Calculated properties

- a-In-Zn-O (cation ratio In:Zn = 2:1), O atom (neighbours Zn at 1.95 Å (which has 4 O), In at 2.10 Å (5 O), In at 2.16 Å (6 O), In at 2.28 Å (6 O)), defect-free, quenched sample 3: HSE06 ΔSCF on r2SCAN geometries (remark: not checked against measurements; a learned potential made the glass) O 1s chemical shift in binding energy, referenced to the average of all O sites in the defect-free film 0.33 eV
- H-decorated O vacancy close to the interface of GeO2 on Ge(001), 0.4 Å into the amorphous GeO2 from interface 1: DFT (r2SCAN) (remark: one site in one model; the passivant doesn't stay bonded at the defect; not checked against measurements) binding energy with respect to atomic H (positive = exothermic binding), q = +2 → +2 1.90 eV, binding energy with respect to atomic H (positive = exothermic binding), q = 0 → 0 2.27 eV, binding energy with respect to atomic H (positive = exothermic binding), q = -1 → -1 2.95 eV, hydrogen binding energy referenced to the free atom for a Fermi level in the middle of the germanium band gap (positive when bound) 2.45 eV, binding energy Eb with respect to a free H atom (EF at the Ge CBM, Eb > 0 if bound) 2.58 eV
- clean α-Al2O3(1-102) slab, intact adsorbed HfCl4, coverage 0.82 per nm²: r2SCAN on r2SCAN+rVV10 geometries ΔE_vac (adsorbate-covered minus adsorbate-free surface) 1.00 eV
- a-InGaZnO (In:Ga:Zn = 10:1:1), Zn atom (neighbours O at 1.90, 1.94, 2.02, 2.19 and 2.23 Å; nearest metal In at 2.93 Å), defect-free, quenched sample 5: DFT (r2SCAN) (remark: not checked against measurements; a learned potential made the glass) Zn 1s XPS binding energy shift (initial-state approximation) referenced to the mean of all Zn sites in the defect-free film -0.36 eV
- Cl on O's site in amorphous Ga-Zn oxide (Ga:Zn = 5:1), at an O site originally bonded to Ga at 1.81 Å, Ga at 1.92 Å, Zn at 2.02 Å, Fermi level at the conduction band minimum, against ½Cl2 and ½O2: HISS (remark: a learned potential made the glass; not checked against measurements; one site in one model) energy of formation for charge state +1 3.06 eV
- PtSe2(1L)/In2Te3(1L) stack (polar In2Te3, α-In2Se3 prototype), 2×2 on √3×√3 cells, rotated by 30°, the polar layer strained to fit, the polar layer's dipole away from PtSe2, which lies on its sixfold side: rev-vdW-DF2 (remark: not checked against measurements) VBM relative to the vacuum level above -5.676 eV, conduction band minimum relative to the top vacuum level -5.121 eV
- cubic ZnS (F-43m) doped with Ga on 6.25% of the Zn sites (1.6×10²¹ cm⁻³), periodic array of neutral dopants, at the undoped r2SCAN lattice, no spin-orbit coupling: DFT (r2SCAN) (remark: not checked against measurements; its carriers are neither clearly free nor bound) computed majority-channel Ga s gap-level centroid, E − E_VBM 2.58 eV, computed majority-spin Ga s gap-level bottom above the VBM 2.30 eV, computed top of the spin-majority Ga s states within the gap relative to the valence band maximum 2.64 eV, filling of the majority-spin Ga s level in the gap 97 %, Ga character of the majority-spin Ga s level in the band gap 39 %
- hydrogenated amorphous silicon carbonitride (SiCN:H) with 21% H (modelled as Si46N32C26H28), reaction Si-H + H2 → Si-H + H2 of one molecule with one Si-H bond, at one 1.49 Å bond picked as typical, with the attacked Si bonded to 1 H, 1 N and 2 C, and the leaving H to 1 Si: transition-state theory on r2SCAN+rVV10 (remark: not checked against measurements; the glass is a bond-switching model; other bonds change too; this glass's gap and easiest reactions may be those of defects; may be several orders of magnitude too high; no tunnelling or back reaction) log10 rate coefficient (s⁻¹, molecule already at the bond, 25 °C) -27.9, log10 of the rate in s⁻¹, normalized per bond, at the equilibrium gas loading for 1 bar and 25 °C -36.7
- the aqueous cleavage of the Si-O bond of SiF3-OSi(OH)F2 (a cluster model of SiO2) by HF2⁻, 3 further explicit waters, etchant at 1 mol/L, an alternative to the lowest path found, associative path: ωB97M-V/SMD//B3LYP-D4 (remark: this method missed its lab check; rough, as a constrained structure stands in for a saddle) largest free energy barrier at 25 °C measured from the reactants or any preceding minimum 35.2 kJ mol⁻¹
- a-InGaZnO (In:Ga:Zn = 3:1:2), O atom (of a hydroxyl; neighbours In at 2.08 Å (which has 6 O), In at 2.13 Å (6 O), Zn at 2.15 Å (5 O); H at 1.005 Å; 1.01 Å from the defect) at interstitial H (charge +1; as a hydroxyl; nearest metals In at 2.5 Å, Ga at 2.5 Å, In at 2.6 Å, In at 2.7 Å and Zn at 2.8 Å): LAK on r2SCAN geometries (remark: such values missed their lab check; a learned potential made the glass) ¹⁷O C_Q -4.57 MHz, EFG asymmetry parameter η 0.51
- an intermediate of the gas-phase ligand exchange Rh(acac)(cod) + AlI3 → Rh(cod)I + Al(acac)I2, singlet, with both the old and the new bonds; acac: acetylacetonate, cod: 1,5-cyclooctadiene: ωB97X-D3(BJ) Rh–O distance (bond broken in the reaction) 2.12 Å, Mayer bond order of the Rh–O bond broken in the reaction 0.28, Al–I distance (bond broken in the reaction) 2.56 Å, Mayer bond order of the Al–I bond broken in the reaction 0.80, Rh–I distance (bond formed in the reaction) 2.71 Å, Rh-I MBO (bond formed on reaction) 0.55
- silicon carbide in #216, Ni substituting for Si at the C core of a 90° Shockley partial, Burgers vector 1/6⟨112⟩, line along ⟨110⟩, glide plane (111), core structure: glide set, with the double-period reconstruction, one defect per 12.3 Å of line: dielectric-dependent r2SCAN hybrid on r2SCAN geometries (remark: the same calculation in r2SCAN missed its lab check in Si) dislocation binding energy with the Fermi level at the middle of the band gap, positive if attractive, defect charge -1 in the bulk and 0 at the dislocation core 1.24 eV